Crystal; System; Functional; Remark; Activation barrier (from the adsorbed state) [eV]; Transition-state energy (relative to the separated reactants) [eV]; Reverse barrier (from the adsorbed products) [eV]; Overall barrier (largest rise from any state to a later one, desorption included) [eV]
Si(111), with one OH on each top Si atom; reaction O-H* + InMe3 → O-InMe2* + CH4 (first ligand exchange), 1.15 nm² cell; r²SCAN+rVV10; this method missed its lab check on barriers; 0.61; -0.23; 1.57; 0.61